Crystal, Case, Theory, "E_th (thermochemical, 0 K) [eV]"
gas-phase dissociative ionization e⁻ + nPrCOOH → CH3CH2CH2CO2 + H⁺ + 2 e⁻, parent molecule: butyric acid, CCSD(T)//ωB97X-D3(BJ), 18.28
CHF₂⁺ + CF₃CH₂ + 2e⁻ fragmentation channel of gas-phase CF₃CH₂CHF₂ under electron impact, "parent molecule: 1,1,1,3,3-pentafluoropropane", r2SCAN-D4//ωB97X-D3(BJ), 12.50